Computed values

At the PBEsol level, Rb2PdF5 (space group P4/mmm) shows a formation enthalpy of -2.14 eV per atom.
According to HSE06, Ag3AuTeSe (space group R3, No. 146) has a formation enthalpy of -0.15 eV per atom.